Calculations on the band of the Hf-O stretch of O bonded to Hf and Zn (mixed with the motion of the slab's own bonds; one mode per cell) at the reacting site after the step Zn-O-H* + Hf(NMe2)4 → Zn-O-Hf(NMe2)3* + HNMe2 (earlier: ZnMe2 binds at O-H and loses Me as CH4, then H2O replaces the grafted group's Me with OH, releasing CH4) on α-cristobalite SiO2(101) with 4.9 single silanols per nm² (1.6 nm² cell) with DFT (PBEsol) (remark: not checked against measurements; the product may have lower forms; less sure, as it couples to atoms that were held) yield an infrared intensity (per cell, field normal to the surface) of 220 km/mol.